DFT results

Ca3Co4Ge4 (space group I-43m) by DFT-r2SCAN -> volume per atom 17.2 Å^3/atom
NOCl (space group Pnma) by r2SCAN+D4 -> density 1.89 g/cm³, energy above the lowest-energy combination of other phases 116 meV/atom
Mn2O(SO4) (space group C2/m) by r2SCAN+U -> volume per atom 13.9 Å^3/atom
YCoSi (space group Pnma) by DFT-r2SCAN -> E_f -0.66 eV atom⁻¹
KNi2Te2 (space group I4/mmm) by r2SCAN+rVV10 -> volume per atom 23.4 Å^3/atom
CsNa2 (space group I41/amd) by DFT-r2SCAN -> magnetic moment 0.00 μB per atom
ordered K0.5Li0.5PS3 (space group P1) by DFT-r2SCAN -> optical dielectric constant calculated with r2SCAN 4.51
Y2Pt3Zn (space group P6_3/mmc) by DFT-r2SCAN -> volume per atom 18.4 Å^3/atom
Be2(SO4)F2 (space group I-42m) by DFT-r2SCAN -> optical dielectric constant calculated with r2SCAN 1.85
potassium azide (space group P3_121) by DFT-HSE06 -> magnetic moment 0.00 μB per atom
GdCo4B4 (space group P4_2/n) by DFT-r2SCAN -> magnetic moment 0.00 μB per atom
NbNiTe2 (space group Pmna) by r2SCAN+rVV10 -> volume per atom 22.8 Å^3/atom
TaNbMoB6 (space group P-6m2) by DFT-r2SCAN -> magnetic moment 0.00 μB per atom
La2SnGe2 (space group P4/mbm) by DFT-r2SCAN -> density 6.76 g/cm³, energy above the lowest-energy combination of other phases -9 meV/atom, crystal binding energy relative to isolated atoms 4.65 eV atom⁻¹, density of states at the Fermi energy 0.43 per eV per atom
Ho5In3 (space group P4/mbm) by DFT-r2SCAN -> E_f -0.47 eV atom⁻¹
Sc3IrC (space group Pm-3m) by DFT-PBE -> magnetic moment 0.00 μB per atom